Calculated properties

formula	case	functional	remark	reactive adsorption energy from the gas (negative if exothermic) [eV]
acetylacetone (enol) adsorbed on bare tetragonal SrTiO3(001), TiO2-ended	coverage 0.83 per nm², reacted: split into C5H7O2 (on Ti) and H (on O), 1 O-H bond opened	r²SCAN+rVV10	the real surface's reconstruction is left out; other products may be lower	-2.46